First-principles data

- Cs2LuScSe4 (R-3m): DFT-PBEsol Debye temperature from elastic constants 225.2 K